DFT results

formula	space group	case	functional	remark	result
hexagonal ZrMoSe<sub>4</sub>	P-6m2, No. 187	at 6 GPa	DFT (PBE)	-	electronic density of states at the Fermi level N(E<sub>F</sub>) 0.270 states/eV per atom
rhombohedral Cd<sub>5</sub>Ga<sub>3</sub>	R-3m, No. 166	-	DFT (PBEsol)	doubtful	electronic density of states at the Fermi level N(E<sub>F</sub>) 0.284 states/eV per atom
TaGe	F-43m	-	DFT (PBE)	-	electronic density of states at the Fermi level N(E<sub>F</sub>) 0.816 states/eV per atom; mean Fermi speed 3.895 10⁵ m/s
tetragonal LaYPt<sub>4</sub>Ga<sub>4</sub>	P4mm, No. 99	-1% biaxial strain in the (001) plane	DFT (PBE)	doubtful	electronic density of states at the Fermi level N(E<sub>F</sub>) 0.615 states/eV per atom
GdCu5	P6/mmm	+2% biaxial strain in the (0001) plane	DFT (PBEsol)	-	electronic density of states at the Fermi level N(E<sub>F</sub>) 0.631 states/eV per atom; spin polarization near the Fermi level 10.37 %; average in-plane stress (tensile positive) 3.269 GPa
AsGaSe2Te	R3m	-	PBE+D3(BJ)	-	electronic density of states at the Fermi level N(E<sub>F</sub>) 0.074 states/eV per atom
hexagonal Sc<sub>2</sub>Zn<sub>2</sub>CP<sub>2</sub>	P-6m2, No. 187	-3.6% biaxial strain in the (0001) plane	DFT (r2SCAN)	-	electronic density of states at the Fermi level N(E<sub>F</sub>) 0.150 states/eV per atom
orthorhombic PdNiGe<sub>2</sub>	Pmn2<sub>1</sub>, No. 31	-	DFT (PBE)	-	electronic density of states at the Fermi level N(E<sub>F</sub>) 0.298 states/eV per atom
tetragonal Ru<sub>3</sub>Rh<sub>2</sub>Al<sub>5</sub>	P4/mmm, No. 123	+2% biaxial strain in the (100) plane	DFT (PBEsol)	doubtful: the k-mesh, or the interpolation on it, may be too coarse	electronic density of states at the Fermi level N(E<sub>F</sub>) 0.564 states/eV per atom
rhombohedral ZnSiPBi	R3m, No. 160	at 1.5 GPa	PBEsol+D3(BJ)	doubtful: the k-mesh, or the interpolation on it, may be too coarse	electronic density of states at the Fermi level N(E<sub>F</sub>) 0.625 states/eV per atom; mean Fermi speed 5.220 10⁵ m/s
hexagonal NiCu	P-6m2, No. 187	-	DFT (LDA)	-	electronic density of states at the Fermi level N(E<sub>F</sub>) 0.729 states/eV per atom
orthorhombic SRO	Cmcm, No. 63	at 20 GPa	DFT (PBEsol)	doubtful: the k-mesh, or the interpolation on it, may be too coarse	electronic density of states at the Fermi level N(E<sub>F</sub>) 0.370 states/eV per atom
TiTa	Cmmm	-1% biaxial strain in the (010) plane	DFT (r2SCAN)	-	electronic density of states at the Fermi level N(E<sub>F</sub>) 1.693 states/eV per atom; mean Fermi speed 3.607 10⁵ m/s; total energy per atom referenced to zero strain 2.116 meV atom⁻¹; average in-plane stress (tensile positive) -2.008 GPa
tetragonal SnCdTe<sub>2</sub>	P4/nmm, No. 129	at 4 GPa	DFT (r2SCAN)	-	electronic density of states at the Fermi level N(E<sub>F</sub>) 0.185 states/eV per atom
ScNbC2	R-3m	+1% biaxial strain in the (0001) plane, other dimensions held	AM05	-	electronic density of states at the Fermi level N(E<sub>F</sub>) 0.166 states/eV per atom; mean Fermi speed 5.290 10⁵ m/s
molybdenum	-	-	DFT (PBEsol)	-	electronic density of states at the Fermi level N(E<sub>F</sub>) 0.607 states/eV per atom; mean Fermi speed 7.992 10⁵ m/s